When the band of the Si-O stretch of OH bonded to Si (5 modes per cell) at the reacting site before the step O-H* + SiMe3(NMe2) → O-SiMe3* + HNMe2 on OH–Si(111) with one OH on every atop site (1.2 nm² cell) is calculated with GGA-PBEsol (remark: not checked against measurements; an idealized termination), the infrared intensity (per cell, field normal to the surface) is 210 km/mol.

We ran GGA-PBEsol on the band of the O-H stretch of OH bonded to Si (one mode per cell) at the reacting site after the step O-HfCl3* + H2 → O-HfHCl2* + HCl (earlier: HfCl4 binds at O-H and loses Cl as HCl) on α-cristobalite SiO2(101) with 4.9 single silanols per nm² (1.6 nm² cell) (remark: not checked against measurements; the product may have lower forms) and found that its infrared intensity (per cell, field normal to the surface) is 170 km/mol.

When the band of the Si-Cl stretch of Cl bonded to Si (mixed with the Si-Si stretch of Si bonded to three Cl and Si; the higher in wavenumber of 2 such; one mode per cell) at the reacting site after the step O-Si(SiCl3)Cl2* + H2O → O-Si(SiCl3)Cl(OH)* + HCl (earlier: Si2Cl6 binds at O-H and loses Cl as HCl; SiCl3 = trichlorosilyl) on a-InGaZnO4 surface at a coverage of 6.9 OH/nm² (1.2 nm² cell) is calculated with GGA-PBEsol (remark: not checked against measurements; one small patch, and a learned potential made the glass; another conformer than in r2SCAN+rVV10; the product may have lower forms), the infrared intensity (per cell, field normal to the surface) is 3.4 km/mol.

We ran r2SCAN+rVV10 on the band of the antisymmetric Hf-N stretch of N bonded to two C and Hf (mixed with the rock of CH3 bonded to N; symmetric N-C stretch of CH3 bonded to N; 2 modes per cell) at the reacting site after the step O-H* + Hf(NMe2)4 → O-Hf(NMe2)3* + HNMe2 on (0001) face of beta-Si3N4 carrying 6.0 OH sites and 6.0 NH sites per nm² (1.5 nm² cell) (remark: not checked against measurements; the product may have lower forms) and found that its infrared intensity (per cell, field normal to the surface) is 0.7 km/mol.